Simulation summary

Compound & Symmetry & System & Functional & Remark & Result \\
\hline
a single Ga adatom on graphene & - & - & transition-state theory on r2SCAN+rVV10 & this method missed its lab check on barriers; only a scale, as the barrier is under 3 kT & k$_{hop}$ per path along the easiest direction (T = 250 °C) 1.6e+11 s⁻¹; k$_{hop}$ per path along the easiest direction (T = 400 °C) 2.7e+11 s⁻¹ \\
hexagonal La$_{2}$O$_{3}$ & P$\bar{3}$m1, trigonal & C-for-La substitution (C$_\text{La}$), charge +1, at a 4-fold site of O, 4-fold site of O and a 4-fold site of O, C1 symmetry, atom: the defect's C, with 3 O as neighbours & DFT (r2SCAN) & the structure may be metastable in r2SCAN & on-site force constant along the stiffest axis (all other atoms fixed) 61.6 eV/Å²; middle eigenvalue of the on-site force-constant matrix with all other atoms held fixed 59.5 eV/Å²; on-site IFC (softest axis, other atoms fixed) 24.8 eV/Å² \\
cubic Y$_{2}$O$_{3}$ & - & Zr-for-Y substitution (Zr$_\text{Y}$), at the Y site with 6 O neighbors (average distance 2.28 Å), spin moment 1 μB in the 0 charge state and 0 μB in the -1 charge state, with the -1 charge state in a metastable structure & hybrid DFT (HSE06) & a lower electronic state was found; such values missed their lab check & Franck–Condon energy E$_{FC}$ in final charge state 0, from the ground-state geometry of initial charge state -1 1.07 eV; Huang–Rhys factor S for relaxation in charge state 0 from the geometry of charge state -1 33; effective phonon frequency ħΩ for charge state 0 in the 0/-1 configuration coordinate diagram 27 meV; Franck–Condon energy E$_{FC}$ in final charge state -1, from the ground-state geometry of initial charge state 0 0.93 eV; Huang–Rhys factor S for relaxation in charge state -1 from the geometry of charge state 0 26; effective phonon frequency ħΩ for charge state -1 in the 0/-1 configuration coordinate diagram 29 meV \\
bilayer of GaSe-type GaInSe2 (Se-Ga-In-Se from the bottom) on ZrSe2 midway between AbC AccA and AbC BaaB stacking & - & stacking listed bottom to top, anions in uppercase, layers strained to a common in-plane lattice constant & HSE06-D3(BJ) on r2SCAN+rVV10 geometries & not checked against measurements & potential step ΔV (upper minus lower vacuum) -276.1 mV \\